Compound  Symmetry  System  Theory  Remark  Result
diamond cubic Si  Fd-3m  Au on Si's site next to interstitial O, in its lowest form at each charge  r2SCAN meta-GGA  -  lowest diagonal component of the elastic dipole tensor in its principal axes, for charge state -1 and a Fermi level at the valence band edge (positive if it swells the crystal) -3.0 eV; P_2 (principal elastic dipole components ordered P_1 ≤ P_2 ≤ P_3, positive = expansive), q = -1, E_F = E_VBM 9.6 eV; P_max(q = -1, E_F = E_VBM), largest eigenvalue of the elastic dipole tensor (positive = expansion) 17.2 eV
fluorinated monoclinic ZrO2(-111) at a coverage of 18.0 F nm⁻²  -  recoil ejection of ZrF from the surface, E_kick = 17.5 eV away from the surface along its normal, on ZrF as a whole incl. bridging ligands, single run, 3 Zr-O, 3 Zr-F and 1 F-Zr anchoring bonds, Zr 2.30 Å below the topmost atom, 1.33 nm² cell, 0 K, fragment tracked as kicked atoms with attached ligands, dissociated ones removed  r²SCAN molecular dynamics  may be off, as the trajectory didn't conserve energy well  upward displacement of the departing fragment at t = 365.72 fs 6.50 Å
monoclinic hafnium dioxide  -  defect pair of a substitutional In impurity at the Hf site and a H interstitial defect (In_Hf–H_i), charge -1, spin 1/2, about C1 symmetry, nucleus: In with 7 O at 2.09 to 2.37 Å, part of the defect, 4.22 Å from the atom with the most spin  PBEsol on HSE06 geometries  this charge is never the stable one  NQCC of ¹¹⁵In 127 MHz; spin density integrated over the atom's Voronoi cell 0.000 electrons
(010) surface of fluorinated β-Ga2O3, 11.6 F atoms/nm²  -  reaction Ga* + 3 F* + 3 Htfac(g) → Ga vacancy + Ga(tfac)3(g) + 3 HF(g) (tfac = trifluoroacetylacetonate) at a top Ga atom (originally bonded to 3 F and 2 O), 1.37 nm^2 surface supercell  ωB97M-V//r²SCAN+rVV10  r2SCAN+rVV10 missed its lab check on which materials etch; the surface is metastable, as it has a lower form  energy change of the overall reaction per etched atom 3.38 eV
a free-standing (100) film of 6 cation layers cut from β (C2/m) Ga2O3  -  indexed on a 12.2 × 3.0 × 5.8 Å cell, 2×1 cell, bare, doped with 1 In for Ga per 35 Å² cell, dopants in the second cation layer  PBEsol on r²SCAN+rVV10 geometries  the same calculation in r2SCAN+rVV10 missed its lab check  E(In at site) − E(In at mid-film), negative if favorable -0.063 eV per In
zinc-blende GeSi  F-43m  Co on Si's site  DD-RSH-CAM  may be too deep; unreliable, as a larger cell changes the relaxation energy greatly; this method missed its lab check on levels  d_FC (electron capture, initial charge state 0) 0.11 eV
amorphous ternary oxide containing gallium and zinc in a mole ratio of 1 to 5  -  O atom (bonded to 4 Zn at 1.81 to 2.41 Å), melt-quench model no. 7, without defects  r²SCAN with semicore states  such values missed their lab check; a learned potential made the glass  ¹⁷O quadrupolar coupling constant C_Q 3.65 MHz
hydroxyl-terminated hexagonal La2O3(0001) with a surface OH density of 10.0 nm⁻²  -  surface O atom (bonded to 3 La, and to B of the adsorbate; 0.8 Å below the adsorbate-free surface's top heavy atom) beside reacted B2H6 (rearranged), adsorption density 0.83 nm⁻²  PBEsol ΔSCF on r²SCAN+rVV10 geometries  its lab check passed, but had no case like this; one of several forms of this termination; the surface is metastable, as it has a lower form; other products may be lower; a little less sure, as it converged slowly  O 1s core-level binding energy (CLBE, from the surface's pre-adsorption vacuum level, aligned to one measured peak) 533.96 eV
Sb2Te3  -  recoiling Te atom, tetradymite structure, bonded to 3 Sb, 140-atom cell at 0 K, at r2SCAN+rVV10's lattice, kicked about 3° off [10-10], 64° from pointing at a bonded neighbour, on a line that passes 1.8 Å from the Sb atom 4.9 Å ahead, one trajectory after a recoil of 8.29 eV  RPBE on r²SCAN geometries  not checked against measurements  trajectory's peak potential energy above that of the defect-free crystal 6.04 eV
amorphous Ga-Zn oxide (Ga:Zn = 1:1)  -  O atom (bonded to 2 Ga and 1 Zn; 3.49 Å from the defect) at interstitial H (charge -1; as H on metal; nearest metals Zn at 1.6 Å, Zn at 1.7 Å, Ga at 2.8 Å, Ga at 3.3 Å and Zn at 3.4 Å)  r2SCAN meta-GGA  not checked against measurements; a learned potential made the glass; usually not the lowest form at this charge; includes a lasting rearrangement of the glass; without the cell's charged background, about 0.2 eV higher per unit of positive charge; with the core hole its sign may differ  initial-state O 1s core-level shift (CLS) from the mean O binding energy in the defect-free film -0.41 eV; defect-induced initial-state shift in the O 1s binding energy of the same atom -0.09 eV
ordered Hf0.5Zr0.5O2  Pc, No. 7  defect pair of a substitutional Ga impurity at the Hf site and a substitutional Ta impurity at the Hf site (Ga_Hf–Ta_Hf), polar orthorhombic phase, Hf and Zr in alternate (001) planes, charge 0, atom: Ta with 7 O at 1.93 to 2.24 Å, part of the defect  r²SCAN ΔSCF  such values missed their lab check, which had only other elements; the frozen core may make Ta's shifts 10 to 20% too large  Ta 4f core-level shift with respect to Ta_Hf in the +1 charge state -0.32 eV; Ta 4f BE shift due to initial-state effects, relative to the Ta-on-Hf defect at q = +1 -0.34 eV; final-state contribution to the Ta 4f core-level shift relative to Ta on the Hf site in charge state +1 0.02 eV
ordered inverse spinel zinc orthostannate  P4_122, No. 91  Au interstitial defect (Au_i)  HSE06 hybrid DFT  a lower state may be missing; the guest may have taken a host atom's site; spin-orbit coupling matters here, and is left out; less sure for a partly filled d or f shell; the host's gap may be too narrow; this method missed its lab check  (4+/3+) CTL above the VBM 0.70 eV; (4+/3+) CTL below the CBM 2.61 eV; (3+/+) CTL above the VBM 0.98 eV; (3+/+) CTL below the CBM 2.33 eV
HfNI2 + H → HfNI + HI reaction with all species adsorbed on Hf/N-terminated HfN(100)  -  -  RPBE//rev-vdW-DF2  close to its periodic image, so may depend on the cell's size; freeing the products takes more than this barrier; the path's real top is probably higher; only an estimate, as no saddle converged; a reactant or product has no intact minimum  reaction barrier referenced to the separately adsorbed reactants 3.20 eV
bilayer of H-WSeTe (Se-W-Te from the bottom) in AbA AbA stacking  -  stacking listed bottom to top, anions in uppercase  optB86b-vdW  not checked against measurements; sensitive to the choice of valence shells  energy difference ΔE with respect to the AbA BcB stacking order 83.12 meV per unit cell; d_int (distance between the layers' facing atomic planes) 3.952 Å
melt-quenched amorphous InGaZnO4 (quench rate 270 K/ps)  -  O atom (neighbours Ga at 1.84 Å (which has 4 O), Zn at 1.97 Å (4 O), In at 2.08 Å (3 O); 2.93 Å from the defect) at an O vacancy with one H 3.5 Å away (charge -1; as H on metal; the missing O was bonded to 1 In and 3 Zn; the metals nearest to the vacant site are In at 1.6 Å, In at 1.8 Å, Zn at 2.0 Å, Zn at 3.6 Å and In at 3.9 Å)  LAK on r²SCAN geometries  such values missed their lab check; a learned potential made the glass; metals trap two of the electrons, and in HSE06 such forms are almost never as stable as charge +1; includes a lasting rearrangement of the glass  ¹⁷O quadrupolar coupling constant C_Q 4.62 MHz; EFG tensor asymmetry 0.58
reaction Rh(MeCp)(chd)* + O* → Rh(cyclo[CH2CHCHCHCHCH])(MeCp)* + OH* on Rh(100)  -  chd: 1,3-cyclohexadiene  harmonic transition-state theory on RPBE//rev-vdW-DF2  a bond is so stretched that an adsorbate may be little more than its pieces  log10 of the reverse rate coefficient in s⁻¹ per surface site at 300 °C, for unit coverages of the reacting species -3.0